Calculated properties

| formula | space group | case | lab value | functional | remark | specific surface energy [J/m^2] |
|---|---|---|---|---|---|---|
| tetragonal Ag2TeI4 | I4/m | (103)-oriented surface | - | r2SCAN+rVV10 | - | 0.27 |
| tetragonal RbCd4P3 | P4/mmm | (103)-oriented surface | - | r2SCAN+rVV10 | - | 0.48 |
| rhombohedral K3SbSe4 | R3c | (01-12)-oriented surface | - | r2SCAN+rVV10 | - | 0.38 |
| Ta8Ru | I4/mmm | (211) surface | - | r2SCAN+rVV10 | - | 3.29 |
| cubic Co2ZrAl | Fm-3m | (110)-oriented surface | - | r2SCAN | - | 2.22 |
| rhombohedral Sc4N3 | R-3m | (01-18)-oriented surface | - | r2SCAN | - | 1.36 |
| orthorhombic Cs2PdAs2 | Cmcm | (100)-oriented surface | - | r2SCAN+rVV10 | - | 0.44 |
| rhombohedral Y2Fe17 | R-3m | (11-23)-oriented surface | - | r2SCAN | - | 2.04 |
| monoclinic As4S4 | C2/c | (11-1)-oriented surface | - | r2SCAN+rVV10 | - | 0.16 |
| orthorhombic Rb2PtSb | Cmcm | (100)-oriented surface | - | r2SCAN+rVV10 | - | 0.17 |
| hexagonal Zr5CuSb3 | P63/mcm | (11-20)-oriented surface | - | r2SCAN | - | 1.48 |
| ThIr2Ge2 | P4/nmm | (100) surface | - | r2SCAN | - | 1.45 |
| cubic NaIr4Sb12 | Im-3 | (100)-oriented surface | - | r2SCAN | - | 0.81 |
| orthorhombic CsCuCdS2 | Cmme | (010)-oriented surface | - | r2SCAN | may be polar | 0.83 |
| monoclinic Sr2CdWO6 | P21/c | (10-1)-oriented surface | - | r2SCAN | perhaps lowered by a distortion | 1.04 |
| trigonal Ca9Ge3O2 | P-3m1 | (01-12)-oriented surface | - | r2SCAN | - | 0.65 |
| cubic Zr3HgO | Pm-3m | (100)-oriented surface | - | PBEsol | - | 1.59 |
| orthorhombic Ba3AlAs3 | Cmce | (100)-oriented surface | - | r2SCAN+rVV10 | - | 0.50 |
| InAs | - | (110)-oriented surface | surface energy 0.43 J/m² (single crystal, (110) face, indentation) | r2SCAN+rVV10 | - | 0.69 |
| hibonite (CaAl12O19) | - | (0001)-oriented surface | - | r2SCAN+rVV10 | may be polar | 2.04 |
| monoclinic Ti5O2 | C2/c | (510)-oriented surface | - | r2SCAN | - | 1.98 |
| tetragonal Be2SnGeP4 | I-4 | (213)-oriented surface | - | r2SCAN | - | 1.12 |
| orthorhombic MnSn2O6 | Pbcn | (210)-oriented surface | - | r2SCAN | - | 1.56 |
| orthorhombic SrRuSi2 | Cmcm | (061)-oriented surface | - | r2SCAN | - | 0.97 |
| cubic InAl3As4 | P-43m | (100)-oriented surface | - | r2SCAN | - | 1.03 |
| monoclinic HgIn4Te3 | P2/c | (010)-oriented surface | - | r2SCAN+rVV10 | - | 0.40 |
| MgZnTe2 | I-42d | (100) surface | - | r2SCAN+rVV10 | - | 0.55 |
| tetragonal Nb4MoMn | P4/mmm | (213)-oriented surface, nonmagnetic calculation | - | r2SCAN | - | 2.79 |
| tetragonal Ba2AsCl | I41/amd | (001)-oriented surface | - | r2SCAN | - | 0.37 |
| cubic Pb2ScTaO6 | Fm-3m | (100) surface | - | r2SCAN | - | 1.05 |
| hexagonal Sr3CrS5 | P63/mcm | (21-31)-oriented surface | - | r2SCAN | perhaps lowered by a distortion | 0.62 |
| orthorhombic Ca2MgPd2 | Immm | (013)-oriented surface | - | PBEsol | - | 0.89 |